Calculated properties

Crystal	Case	Functional	Remark	Bader charge of Hf (ground state) [e]	Bader charge of Hf (with the core hole, counting its charge) [e]
HfO2 (amorphous, 6.7 surface F per nm²)	surface Hf atom (bonded to 7 O, and to F of the adsorbate; 4.5 Å below the adsorbate-free surface's top heavy atom) beside reacted F2 (split into 2 × F (on Hf)), at a coverage of 0.84/nm²	r2SCAN on r2SCAN+rVV10 geometries	one small patch, and a learned potential made the glass; the surface is metastable, as it has a lower form; other products may be lower	2.63	2.77